Simulation summary

Crystal	Space group	System	Theory	D(E) averaged from about 0.2 eV below to about 0.2 eV above EF [states/eV per atom]	Total energy per atom referenced to zero strain [meV atom⁻¹]	Average in-plane normal stress (+ tensile, − compressive) [GPa]
AgAuLi₂Sn₂	P6̄m2, No. 187	-2% biaxial strain in the (0001) plane	RPBE+D3	0.272	8.718	-3.644